Task: estimate the PBE+D3(BJ) result for TaMoSe$_4$ (P$\bar{3}$m1) (+0.75% biaxial strain in the (0001) plane).
Answer: calculated band gap 0.00 eV